Calculated properties

When ordered PbSn<sub>0.5</sub>Si<sub>0.5</sub>O<sub>3</sub> (R-3, #148) is calculated with PBE+D3, the mixing enthalpy with respect to R3c PbSnO<sub>3</sub> and R3c PbSiO<sub>3</sub> is -4.186 meV/atom.